First-principles data

Compound & Space group & Method & Average distance from the Mn site to its 13 nearest neighbors [Å] \\
\hline
ordered MnSi$_{0.5}$Ge$_{0.5}$ & P2$_1$ & GGA-PBEsol & 2.606 \\